Simulation summary

Within r2SCAN with HSE06 band edges, a crystalline Nb3ZrN4 gate on HfO2, with 2 O/nm² at the interface (remark: a learned potential made the glass; doubtful) is found to have a hole barrier height of 3.506 eV.